crystal & theory & net Bader charge on the adsorbate [e] & work function change on adsorption (one adsorbate per 0.93 nm²) [eV] & highest harmonic wavenumber of the adsorbate [cm-1] \\
\hline
CCCCHO adsorbate on Ru(10-11) & rev-vdW-DF2 & -1.14 & -0.36 & 2964 \\